formula	space group	case	method	result
ordered Cd0.75Zn0.25Se0.25Te0.75	P3m1	-	MS2	volume 31.1 Å³/atom
CdPb4Se2Te3	I4mm	-	HSE	formation energy -0.48 eV/atom
MoV2O8	Cmm2	under uniaxial strain of -0.75% in the [100] direction	GLLB-SC	mean electron effective mass 1.17 m_e
Zn3CuPt4	I4/mmm	+3% biaxial strain parallel to (110), zero out-of-plane strain	SOGGA	calculated band gap 0.00 eV